Calculated properties

Mg2SiGeP3Bi (P1) by GGA-PBEsol (remark: doubtful) -> average high-frequency dielectric constant 12.36, directionally averaged long-wavelength refractive index 3.516
stannite Ag2CoSnS4 by r²SCAN-L -> maximum local spin moment 2.331 Bohr magnetons
CuLuSe2 (P3m1) by r2SCAN meta-GGA (remark: without LO-TO splitting) -> highest phonon wavenumber at q = 0 (without LO–TO splitting) 229 1/cm
zircon-type LuVO4 (I4_1/amd), +2.4% uniaxial strain along [001] by r2SCAN meta-GGA -> static k value 13.1
TaW3Ni2 (Fmm2) by EAM (force field) -> lowest Γ-point phonon frequency excluding acoustic modes (imaginary reported as negative) 116.1 1/cm
GaB2As3 (P3m1) by GGA-PBEsol -> lowest Γ-point phonon frequency excluding acoustic modes (imaginary reported as negative) 71.62 1/cm
Al7As2Sb5 (R3m) by PET-OMAD-S (machine-learned potential) -> ΔE_f -0.18 eV per atom
Mn3PtN (P-4m2) by PBEsol+SOC -> net magnetic moment μ 0.00 μ_B/atom
Cd3ZnS4 (P3m1) by GGA-PBEsol (remark: without LO-TO splitting) -> highest phonon wavenumber at q = 0 (without LO–TO splitting) 323 1/cm
PbCd3Se2Te2 (Cm) by r2SCAN meta-GGA -> lowest Γ-point phonon frequency excluding acoustic modes (imaginary reported as negative) 44.38 1/cm
Tl4SbAsBi2 (I-4) by MACE-MPA-0 (machine-learned potential) -> atomic volume 38.1 Å³ per atom
SrCa4CdTe6 (C2/m) by rev-vdW-DF2 -> atomic volume 32.4 Å³ per atom